formula & case & method & remark & specific resistance added to the clean boundary's [fΩ m²] & specific resistance [fΩ m²] & mean electron reflection probability [%] & Landauer conductance per area [×10¹⁵ S/m²] \\
\hline
O impurity at the fcc Cu Σ9 (114)[1$\bar{1}$0] symmetric tilt GB & interstitial solute, areal density 3.69 nm⁻² & r²SCAN + Landauer transport & this method missed its lab check on pure metals' clean boundaries; a lower structure may exist; may not be converged & 0.304 & 0.421 & 32.3 & 0.7668 \\
Zn solute at the Rh Σ5(210)[001] STGB (fcc) & taking the place of rhodium atoms, 6.19 solute atoms per square nanometre & LAK + Landauer transport & the same calculation in r2SCAN missed its lab check on pure metals' clean boundaries; may not be converged & 0.397 & 0.698 & 62.4 & 0.8929 \\
P at the (11-21)[1-100] symmetric tilt grain boundary in hcp Ru & substituting for Ru, 2.39 solute atoms per nm² & LAK + Landauer transport & the same calculation in r2SCAN missed its lab check on pure metals' clean boundaries; may not be converged & 0.216 & 0.614 & 49.1 & 0.7995 \\
Si at the Σ17 (530)[001] symmetric tilt grain boundary in bcc Mo & substituting for Mo, 3.46 solute atoms per nm² & PBEsol + Landauer transport & the same calculation in r2SCAN missed its lab check on pure metals' clean boundaries; may not be converged & -0.016 & 0.795 & 49.6 & 0.6241 \\
W substituting for Al at the Σ3 (112)[1-10] symmetric tilt grain boundary in CsCl-type NiAl & 1.24 solute atoms per nm² & r²SCAN + Landauer transport & this method missed its lab check on pure metals' clean boundaries; may not be converged & 0.29 & 0.581 & 37.8 & 0.6509 \\
Σ3 (112)[1$\bar{1}$0] symmetric tilt grain boundary of CsCl-structured RuAl with H in interstitial sites & GB solute coverage = 1.15 atoms nm⁻² & r²SCAN + Landauer transport & this method missed its lab check on pure metals' clean boundaries & -0.019 & 0.636 & 46.4 & 0.7297 \\